Calculated properties

| Compound | Symmetry | System | Method | Volume [Å³/atom] |
|---|---|---|---|---|
| RbAgIn2Br8 (rubidium silver indium bromide) | P-1, No. 2 | 1 GPa | r2SCAN | 30.2 |
| Sr2ZrTiO6 | Fm-3m | -2% biaxial strain in the (111) plane | PBEsol | 12.6 |